{"formula": "melt-quenched amorphous InGaZnO₄ (quench rate 270 K/ps)", "case": "Ga atom (neighbours O at 1.84, 1.90, 1.91, 1.97 and 2.15 Å; nearest metal Zn at 2.93 Å), defect-free, quenched sample 3", "xc": "r2SCAN ΔSCF", "remark": "not checked against measurements; a learned potential made the glass", "core-level Ga 2p binding-energy shift (relative to its element's mean in the defect-free film) [eV]": -0.19}